Computed values

## B2 ScIr (space group Pm3̄m)
r²SCAN results
bulk elastic modulus: 181 GPa

## tetragonal ThPd₃Au₄ (space group P4mm)
r²SCAN results
bulk elastic modulus: 143 GPa